| Compound | Symmetry | Functional | Result |
|---|---|---|---|
| monoclinic Ge6Si5C | Cm, No. 8 | r2SCAN meta-GGA | average distance between each Ge atom and its closest neighbour 2.240 Å |
| monoclinic Y5Ge4 | C2/m, No. 12 | r2SCAN meta-GGA | average distance between each Ge atom and its closest neighbour 2.685 Å |
| monoclinic ordered SnGe0.5Si1.5C | Pm, No. 6 | r2SCAN meta-GGA | average distance between each Ge atom and its closest neighbour 2.025 Å; average distance between each Sn atom and its closest neighbour 2.279 Å |